First-principles data

Within PBEsol, H2CdSnO4 (Pm) is found to have an electron band mass of 0.24 m_e.
Within PBE, MgIr2O4 (Fd-3m) (remark: doubtful) is found to have a hole effective mass mh* harmonically averaged over directions of 6.279 m_e.